Computed values

1. Al2PdBaO5 (space group Cmcm): PET-MAD, harmonic, on a structure that the potential relaxed and DFT didn't frequency of the softest zone-centre optic mode with a machine-learning interatomic potential (negative when imaginary) 71 cm^-1, highest zone-centre mode wavenumber from an ML force field neglecting LO/TO splitting 938 cm^-1, phonon ω_min over cell-doubling q (ML potential, < 0 if imaginary) 12 cm^-1, largest imaginary phonon frequency from a machine-learning potential (given as negative, 0 if none) 0 cm^-1, maximum phonon frequency (machine-learning potential) 938 cm^-1, ⟨ω_ph⟩ (ML potential) 394 cm^-1
2. MnTi6Sb (space group Pm-3): DFT-PBEsol largest site-resolved magnetic moment 2.33 μ_B, net magnetization 0.14 T, magnitude of the spin polarisation P at the Fermi energy 5 %, ferromagnetic stabilization energy relative to the lowest competing magnetic order 60 meV per magnetic atom
3. Tc3HfCu3CaO12 (space group R-3): r²SCAN+U net magnetic moment per magnetic atom with unconstrained spin directions 0.45 μ_B
4. Ti4Mn4N (space group P4/mmm): DFT (r2SCAN) calculated electronic band gap 0.0 eV
5. Na2BaMgI6 (space group P21): r²SCAN, of the electrons alone, at long wavelengths RI 1.889, birefringence Δn 0.007
6. AlIn2FeO6 (space group Ibca): r²SCAN+U calculated electronic band gap 2.6 eV
7. VSi (space group P21/m): DFT (r2SCAN) crystal density 4.88 g cm⁻³, cohesive energy of the solid 4.93 eV atom⁻¹, DOS at E_F 0.533 per eV per atom
8. TaMg2O4 (space group Pnnm): DFT (r2SCAN) formation energy per atom -2.9 eV atom⁻¹
9. TiAlScO5 (space group Pbam): DFT (r2SCAN) calculated electronic band gap 2.8 eV
10. BaCs2Te2 (space group Ibam): r²SCAN+rVV10 formation energy per atom -1.5 eV atom⁻¹
11. Mg7Zn2Fe21O39N (space group Cm): DFT (r2SCAN) formation energy per atom -1.9 eV atom⁻¹
12. CrAlPtSe4 (space group P-4m2): r²SCAN+rVV10 net spin moment 0.2 μB/atom
13. ZrScYBaO6 (space group R3): DFT (r2SCAN) crystal density 5.48 g cm⁻³, decomposition energy (negative if stable) 75 meV per atom, cohesive energy of the solid 6.95 eV atom⁻¹
14. MnTiSc3P5 (space group P-3m1): r²SCAN+rVV10 formation energy per atom -1.4 eV atom⁻¹
15. NaSi2N3 (space group Cmc21): hybrid DFT (HSE06) calculated electronic band gap 5.8 eV
16. V10ZrO16 (space group C222): r²SCAN+U volume per atom 11 Å3/atom